Computed values

Within HSE06, the (11-20) face of CsCoF<sub>3</sub> [P6<sub>3</sub>/mmc] (12.5 Å film) is found to have a mean nearest-neighbour (NN) spacing of 2.226 Å, a slab thickness between the outermost nuclei of 11.74 Å and a minimum interatomic distance of 2.001 Å.
Within r2SCAN, the (10-10) face of LaRuIn [P-62m] (12.9 Å film) is found to have a mean nearest-neighbour (NN) spacing of 2.720 Å, a slab thickness between the outermost nuclei of 12.11 Å and a minimum interatomic distance of 2.508 Å.
The (100) face of Mg<sub>2</sub>In<sub>5</sub>Bi [Pbam] (16.9 Å film) was studied in PBEsol, where its mean nearest-neighbour (NN) spacing equals 3.083 Å, its slab thickness between the outermost nuclei equals 15.42 Å and its minimum interatomic distance equals 2.965 Å.
The (010) face of YZr<sub>5</sub>N<sub>6</sub> [C2/m] (14.6 Å film) was studied in r2SCAN, where its mean nearest-neighbour (NN) spacing equals 2.237 Å, its slab thickness between the outermost nuclei equals 12.95 Å and its minimum interatomic distance equals 2.138 Å.